Simulation summary

SbAsTe3 in Cm was studied in r2SCAN+D3(BJ) (remark: without LO-TO splitting), where its ω_max(Γ) equals 190 1/cm.

Within PET-MAD-S 1.6 (machine-learned potential), RbKAg2Se2 in P4mm (remark: without LO-TO splitting) is found to have an ω_max(Γ) of 136 1/cm.

Within r2SCAN, RhPdZnAl in P4mm, No. 99 (under uniaxial strain of -1.5% in the [110] direction) is found to have an a-axis length of 2.994 Å, a unit-cell edge length c of 6.041 Å, a D_calc of 9.249 g cm⁻³, a mean NN distance of 2.565 Å, a shortest Pd–neighbor distance in the first coordination shell of 2.611 Å and a maximum first-shell bond length around palladium of 3.098 Å.

Within LDA+SOC, Zr3N2 in R-3m, No. 166 (external pressure of 4.5 GPa) is found to have an average DOS within approximately ±0.2 eV of the Fermi level of 0.522 states/eV per atom.

AgInSe2 (AISe) in Pmn2_1, No. 31 was studied in LAK (remark: doubtful: it includes the strain energy of another functional's geometry), where its ΔE_f equals -0.53 eV atom⁻¹. When AgInSe2 (I-42d) is measured, the formation enthalpy is -241.8 kJ/mol.

Al3P2As in I-4m2, No. 119 was studied in GFN1-xTB (tight binding), where its frequency of the lowest Γ-point optical mode (negative values denote imaginary frequencies) equals 82.01 1/cm.

Within HSE06+D3, AsAt3 in R-3, No. 148 (external pressure of 1.5 GPa) is found to have an a-axis length of 7.151 Å, a unit-cell edge length c of 19.88 Å, a D_calc of 7.976 g cm⁻³, a mean NN distance of 2.818 Å, a shortest At–neighbor distance in the first coordination shell of 2.818 Å and a maximum first-shell bond length around astatine of 3.037 Å.

B4P2BiSb in P-4m2, No. 115 was studied in HSE06 (remark: doubtful), where its electron band mass equals 0.28 m_e.

Within PET-OMat-S (machine-learned potential), Hf2ZnGa in Amm2, No. 38 is found to have a volume of 18.5 Å3/atom.

CsI2 in C2/m, No. 12 was studied in GAM, where its mean clamped-ion dielectric constant equals 4.300 and its long-wavelength index of refraction (isotropic average) equals 2.074.

Within optB88-vdW, Nb3Mo2Ru in P4/mmm is found to have an average DOS within approximately ±0.2 eV of the Fermi level of 0.735 states/eV per atom.

HfFe4Pd in F-43m (+4.5% shear strain between [110] and [001]) was studied in MACE-MPA-0 (machine-learned potential) (remark: without LO-TO splitting), where its ω_max(Γ) equals 254 1/cm.

Within HSE06+BSE, Cs3GaF6 in P-1, No. 2 is found to have a binding energy E_b of the lowest-energy direct exciton of 1.719 eV, an E_opt (first bright exciton) of 7.120 eV and a RI at 589 nm (incl. excitons) of 1.574.

Within r2SCAN, CsLuGaF7 in Amm2, No. 38 is found to have a calculated E_g (direct) of 5.084 eV.

Within HISS, RbKBr2F2 in Cmcm, No. 63 ((100) plane strained biaxially by +3%) is found to have a calculated E_g (direct) of 4.011 eV.

Within LDA, RbK2NaCl4 in P2/m, No. 10 is found to have a calculated electronic band gap of 4.76 eV.

YTiN2 in R-3m, No. 166 (constrained to the YHfN2 lattice) was studied in r2SCAN, where its frequency of the lowest Γ-point optical mode (negative values denote imaginary frequencies) equals 120.3 1/cm.

Within MACE-MPA-0 (machine-learned potential), BaGaSi in P4/nmm, No. 129 is found to have a maximum zone-centre phonon frequency ω_max of the modelled cell of 228.4 1/cm.

Within HSE06+D3(BJ), Bi3AsO4F4 in P1, No. 1 (remark: without LO-TO splitting) is found to have an ω_max(Γ) of 763 1/cm.

Within r2SCAN, NaGaO2 in I-42d (-2% biaxial strain in the (100) plane) is found to have a unit-cell edge length c of 7.514 Å, a D_calc of 4.142 g cm⁻³, a mean NN distance of 1.956 Å, a shortest Ga–neighbor distance in the first coordination shell of 1.839 Å, a maximum first-shell bond length around gallium of 1.847 Å and an out-of-plane strain ε_⊥ for the (100) orientation of 1.455 %. When unstrained NaGaO2 (β-NaFeO2 type, Pna21) is measured, the density is 3.91 g/cm³.

Within PBEsol, Pb2AlTaO6 in Fm-3m is found to have a volume of 12.0 Å3/atom.

Within PBEsol, InNbCu4 in F-43m, No. 216 is found to have a volume of 13.8 Å3/atom.

Cu2MnZrTe4 in Fmm2, No. 42 was studied in HSE06, where its ΔE_f equals -0.54 eV atom⁻¹.

Within HSE06, TiAlC2 in P4/mmm is found to have an average DOS within approximately ±0.2 eV of the Fermi level of 0.447 states/eV per atom, a ⟨v_F⟩ of 4.772 10⁵ m/s, a G_Hill of 117.0 GPa, a VRH Young's modulus of 301.2 GPa, a single-crystal elastic constant C11 of 376.2 GPa and a single-crystal elastic constant C12 of 190.8 GPa.